DFT results

Pb2MnNbO6 (Cm, #8) by r²SCAN+U -> atomic volume 13.1 A^3/atom
CsB3H8 (Cmcm, #63) by r2SCAN -> E_form -0.28 eV/atom
CaZrTeO6 (P312, #149), compare: mixture by LDA -> computed Kohn–Sham gap in the local-density approximation (LDA) 2.78 eV
Cr2SbAsO6 (R3, #146) by r2SCAN -> magnetic moment 0.00 μB per atom